Benchmark for olivine MnFeSiO4

Density: calculated: r²SCAN+U+rVV10 4.31 g/cm³; r²SCAN 4.33 g/cm³; r²SCAN+U 4.27 g/cm³ | lab: 4.1 g/cm³ (olivine, printed as specific gravity); 4.249 g/cm³ (olivine, 298 K, X-ray diffraction)